DFT results

HISS gives a Si vacancy near the interface of HfO2 on Si(001) (1.7 Å into the Si from interface 1, the upper (001) face of Si against HfO2, at a site bonded to 4 Si) (remark: one site in one model; one charge is only metastable; the defect moves or rebonds away from this site; includes a wider rearrangement of the stack; not converged with the cell's size; the same calculation in HSE06 missed its lab check) a transition level above valence band of Si (0/-1) of 1.93 eV. TASK predicts that near-interface H interstitial in Si4O5N2/Si(001) (site in a-Si4O5N2 at 4.3 Å from interface no. 1, bound to 1 N in the +1 state and to 1 Si in the -1 state) (remark: one site in one model; one charge is only metastable; its depth differs with its charge; the same calculation in HSE06 missed its lab check) has a transition level above valence band of Si (+1/0) of 1.27 eV. TASK gives an N vacancy with added 2 F near the interface of Si2N2O on Si(001) (0.2 Å into the Si from interface 1) (remark: one site in one model; one charge is only metastable; includes a wider rearrangement of the stack; the same calculation in HSE06 missed its lab check) a transition level above valence band of Si (+1/0) of 1.07 eV. HSE06 hybrid DFT gives Ti at an interstitial site near the interface between (001)-oriented silicon and its SiO2 overlayer in model 2 (1.0 Å into the Si from interface 1, bonded to 3 O + 1 Si at charge +2, bonded to 3 O + 1 Si at charge -1) (remark: one site in one model; one charge is only metastable; not converged with the cell's size) a transition level above valence band of Si (+2/+1) of -0.88 eV, a transition level below conduction band of Si (+2/+1) of 2.01 eV, a transition level above valence band of amorphous SiO2 (+2/+1) of 2.88 eV and a transition level below conduction band of amorphous SiO2 (+2/+1) of 4.59 eV. TASK predicts that an O vacancy near the interface of HfO2/SiO2 on Si(001) (2.8 Å into the amorphous HfO2 from interface 3, the second interface of SiO2 with HfO2, at a site bonded to 4 Hf) (remark: one site in one model; a metastable level in HSE06; a nearby site is lower; a lower state of another sort isn't counted; the same calculation in HSE06 missed its lab check) has a transition level above valence band of Si (+1/0) of 0.23 eV. HISS predicts that a Si vacancy near the interface of Al2O3 on Si(001) (0.2 Å into the Si from interface 1, the upper (001) face of Si against Al2O3, at a site bonded to 2 O + 2 Si) (remark: one site in one model; one charge is only metastable; includes a wider rearrangement of the stack; the carrier is trapped on other atoms nearby; its rebonding leaves an atom further out short of a bond; the same calculation in HSE06 missed its lab check) has a transition level above valence band of Si (0/-2) of 1.89 eV. r2SCAN meta-GGA predicts that a complex of one nitrogen vacancy and 2 hydrogen atoms near the interface of Si3N4 on Si(001) (0.3 Å from interface 1 on the amorphous Si3N4 side) (remark: one site in one model; one charge is only metastable; the passivant doesn't stay bonded at the defect; the same calculation in HSE06 missed its lab check) has a transition level above valence band of Si (+2/+1) of -1.32 eV.